First-principles data

| Compound | Space group | System | Theory | Result |
|---|---|---|---|---|
| N₂O₃Zr₃ | No. 63 | - | HSE06 hybrid DFT | HSE06 Fermi surface complexity factor for electrons 2.1; smallest principal electron effective mass (HSE06) 0.39 m_e; HSE06 conduction-band effective mass in the heavy-mass direction 3.64 m_e; minimum vertical separation between the two lowest conduction bands near the CBM (HSE06) 0.00 eV; assured Fermi surface complexity factor for electrons from HSE06 2.1; assured electron DOS mass mde calculated with the HSE06 hybrid functional 1.57 m_e |
| Ca2Pd3Al | R-3m | - | GGA-PBEsol | bulk modulus B0 97 GPa |
| CrB-type HfPt | - | - | RPA on RPBE's orbitals, for r2SCAN's lowest face | surface energy γ (RPA) 1.99 J/m2 |
| TaFe | R-3m | - | r2SCAN meta-GGA | largest local moment 2.61 μB; μ_0M_s 0.00 T; absolute DOS spin polarization at EF 0.00 %; magnetic energy difference ΔE = E_other − EFM (lowest-energy other order) -29 meV per magnetic atom |
| Ga₄La₃ | No. 148 | - | r2SCAN meta-GGA | formation energy -0.60 eV per atom |
| AgCu2AsTe4 | I-42m | (102) surface | the study of adsorption in HSE06 (starting from r2SCAN's structures) | Ead of O using HSE06 1.50 eV; Ead of S using HSE06 0.07 eV; E_ads(O) − E_ads(S) (HSE06) 1.43 eV |
| CoGe₂U₂ (112̄) | No. 12 | - | r2SCAN meta-GGA | surface energy 1.40 J/m2 |
| Hf₅N₆Ti | No. 12 | - | r2SCAN meta-GGA | elongation of the crystal's equilibrium form 1; Wulff shape flatness 1; weighted surface energy γ̄ (Wulff shape) 1.639 J/m2; E_form (5 nm NP) -1.742 eV per atom; sphericity of the Wulff shape 0.81 |